SrYZn<sub>2</sub>Ga<sub>2</sub> (P-3m1) by PET-OMat-S (machine-learned potential) -> bulk modulus 45 GPa